DFT results

When a neutral Ga-on-Se antisite (site 2 of 2) in Ga2SeS (P3m1) (32-atom cell, from the pure elements) is calculated with r2SCAN+D3(BJ) (remark: doubtful: it includes the strain energy of another functional's geometry), the formation energy is 3.45 eV.